{"compound": "V_O–2H complex near the HfO₂/GaN(0001) interface", "system": "a-HfO₂/GaN(0001) Ga-face, interface 1, 0.8 Å into the a-HfO₂", "method": "TASK", "remark": "one site in one model; one charge is only metastable; the passivant doesn't stay bonded at the defect; the same calculation in HSE06 missed its lab check", "Et − Ev (+2/+1), GaN [eV]": 4.09}
{"compound": "near-interface Ga vacancy, SiO₂ on (1-100) GaN", "system": "d = 1.5 Å from interface 2 into GaN, NN: 4 N", "method": "TASK", "remark": "one site in one model; a metastable level in HSE06; the defect moves or rebonds away from this site; the same calculation in HSE06 missed its lab check", "Et − Ev (+3/+2), GaN [eV]": 0.41, "Et − Ev (+3/0), GaN [eV]": 0.29, "Et − Ev (+2/+1), GaN [eV]": 0.18}
{"compound": "O_i near the Al₂SiO₅/GaN(0001) interface", "system": "4.6 Å deep in amorphous Al₂SiO₅, from the N-face GaN(000-1) interface (no. 2), bonded to 2 Al and 1 O (charge 0) or to 2 Al (charge -2)", "method": "DFT-HSE06", "remark": "one site in one model; a metastable level; includes a wider rearrangement of the stack; the defect moves or rebonds away from this site; its depth differs with its charge; this method missed its lab check", "Et − Ev (-1/-2), GaN [eV]": 0.94, "conduction band minimum of GaN minus the (-1/-2) charge transition level [eV]": 2.27, "Fermi level above the amorphous Al₂SiO₅ VBM at which charge states -1 and -2 have equal formation energy [eV]": 1.82, "depth of the (-1/-2) defect level below the conduction band edge of amorphous Al₂SiO₅ [eV]": 3.89}
{"compound": "V_N–2H complex near the Al₂O₃/GaN(0001) interface", "system": "Al₂O₃/GaN interface 2, nitrogen-polar (000-1) orientation of the GaN, 0.9 Å into the GaN", "method": "HISS", "remark": "one site in one model; the same calculation in HSE06 missed its lab check", "Et − Ev (+3/+1), GaN [eV]": 2.77, "Et − Ev (+1/-1), GaN [eV]": 3.82}
{"compound": "Si₃N₄/GaN(1-100) interface with a nearby nitrogen vacancy", "system": "d = 3.5 Å from interface 2 into a-Si₃N₄, local coordination 3 × Si", "method": "DFT-r2SCAN", "remark": "one site in one model; one charge is only metastable; the defect moves or rebonds away from this site; the same calculation in HSE06 missed its lab check", "Et − Ev (+1/-1), GaN [eV]": 2.61}
{"compound": "N vacancy near the pseudomorphic Al₀.₅Ga₀.₅N/GaN(0001) interface", "system": "4.2-Å depth in GaN relative to interface 1, (0001) (Ga-polar) GaN face adjoining Al₀.₅Ga₀.₅N, bonded to 4 Ga atoms", "method": "HISS", "remark": "one site in one model; a metastable level in HSE06; the same calculation in HSE06 missed its lab check", "Et − Ev (+3/+2), GaN [eV]": 0.93, "Et − Ev (+2/+1), GaN [eV]": 0.87}
{"compound": "Al vacancy near the pseudomorphic Al₀.₂₅Ga₀.₇₅N/GaN(0001) interface", "system": "distance 4.2 Å into the Al₀.₂₅Ga₀.₇₅N from interface 1, Ga-face GaN(0001) against Al₀.₂₅Ga₀.₇₅N, site coordinated by 4 N", "method": "TASK", "remark": "one site in one model; a metastable level in HSE06; the defect moves or rebonds away from this site; the same calculation in HSE06 missed its lab check", "Et − Ev (+3/0), GaN [eV]": 0.16}